[r2SCAN on r2SCAN+rVV10 geometries] OH-terminated m-HfO2(-111) (terminal OH: 2.3 nm⁻², bridging OH: 2.3 nm⁻²), surface O atom (bonded to 2 Hf, and to Nb of the adsorbate; 0.6 Å below the adsorbate-free surface's top heavy atom) beside intact adsorbed NbCl5, coverage 0.76 × 10¹⁴ cm⁻² (remark: a bond of the surface opens): Bader charge of O (ground state) = -1.16 e, Bader charge of O (with the core hole, counting its charge) = -0.76 e